Calculated properties

Calculations on tetragonal ordered Mo0.5W0.5O3 (P4mm, tetragonal) with GGA-PBE (remark: doubtful: the cell and its end members may not have kept one structure) yield a formation energy referenced to the P4/nmm phases of WO3 and MoO3 of 4.042 meV atom⁻¹.